Calculated properties

r2SCAN+rVV10 predicts that the reaction HfCp(NMe2)3 → C11H22HfN3* + H* (by C-H scission; HfCp(NMe2)3 = (cyclopentadienyl)tris(dimethylamido)hafnium) at a full inhibitor layer of thiophene (bound by thiophene → C4H4S*; 2.7 per nm²) on bare (110) face of tungsten (cell footprint 1.48 nm²) has a qB(reacting W, TS) from Bader charge analysis of 0.32 e, a qB(reacting C, TS) from Bader charge analysis of 0.53 e and a qB(reacting H, TS) from Bader charge analysis of -0.32 e.